the gas-phase dissociation nPrSH → CH3CH2CH2S + H (parent molecule: 1-propanethiol) was studied in r²SCAN-D4//ωB97X-D3(BJ) (remark: not checked against measurements), where its bond dissociation energy at 0 K equals 3.55 eV.
the dissociation of CCl2I2 into CCl2I and I in the gas phase was studied in B2GP-PLYP-D3(BJ)//ωB97X-D3(BJ) (remark: not checked against measurements), where its bond dissociation energy at 0 K equals 1.63 eV.